## (11-20) Ca4Sb2Se surface in P-6m2, 5.0 Å thick
MACE-MPA-0 (machine-learned potential) results
surface energy per unit area: 0.46 J/m^2

## (001) C54-TiSi2 surface, 8.5 Å thick
r2SCAN results
surface energy per unit area: 2.03 J/m^2

## wurtzite AlN in P63mc
PBE0@PBE results
calculated minimum direct band gap: 6.182 eV
expt.: band gap 6.28 eV (hexagonal, 0 K)

## PtPdSi2 in Pmc21
LDA results
N(E) within ~0.4 eV of EF: 0.248 states/eV per atom